| compound | symmetry | functional | remark | result |
|---|---|---|---|---|
| AuBr3 | R-3m | r²SCAN | - | ρ 5.942 g cm⁻³; mean nearest-neighbor separation 2.666 Å; lattice constant a 4.131 Å; lattice constant c 24.77 Å; ⟨d⟩ from the Au site to its 6 NNs 2.826 Å |
| Pb2Hg2Se3Te | P3m1 | r²SCAN | - | ρ 6.904 g cm⁻³; mean nearest-neighbor separation 2.805 Å; lattice constant a 4.410 Å; lattice constant c 16.85 Å; ⟨d⟩ from the Pb site to its 4 NNs 3.043 Å |
| Cd2Sn2SSe2Te | Pmm2 | r²SCAN | - | ρ 6.282 g cm⁻³; mean nearest-neighbor separation 2.837 Å; lattice constant a 4.129 Å; lattice parameter b 5.980 Å; lattice constant c 8.347 Å; ⟨d⟩ from the Cd site to its 6 NNs 2.956 Å |
| Rb2La2SSe3 | P3m1 | r²SCAN | - | ρ 4.457 g cm⁻³; mean nearest-neighbor separation 3.116 Å; lattice constant a 4.417 Å; lattice constant c 15.82 Å; ⟨d⟩ from the Rb site to its 6 NNs 3.474 Å |
| Cd3Be4S6Se | R3m | r²SCAN | - | ρ 3.983 g cm⁻³; mean nearest-neighbor separation 2.212 Å; lattice constant a 3.743 Å; lattice constant c 66.46 Å; ⟨d⟩ from the Be site to its 4 NNs 2.220 Å |
| Ni2MnCu | C2/c | r²SCAN | not the ground state | ρ 8.450 g cm⁻³; mean nearest-neighbor separation 2.464 Å; lattice constant a 5.078 Å; lattice parameter b 10.12 Å; lattice constant c 4.400 Å; lattice angle β of the conventional cell 124.9 ° |
| Ca2Ge4AsP3 | Pm | rVV10 | - | ρ 3.990 g cm⁻³; mean nearest-neighbor separation 2.628 Å; lattice constant a 6.773 Å; lattice parameter b 3.916 Å; lattice constant c 8.745 Å; lattice angle β of the conventional cell 104.9 ° |
| Pb4Sb2O | I4/mmm | PBEsol | - | ρ 9.357 g cm⁻³; mean nearest-neighbor separation 2.717 Å; lattice constant a 4.871 Å; lattice constant c 16.28 Å; average distance from the Pb site to its first coordination shell 2.528 Å |